Calculated properties

HfTaC2 (space group R-3m), Ti substituting for Hf, 1 in 7; r2SCAN; substitution energy: 0.4 eV
W2MoSe2Te4 (space group P-6m2), Nb at the Mo position (Nb_Mo), 1 in 4; rVV10 (remark: doubtful); substitution energy: -1.0 eV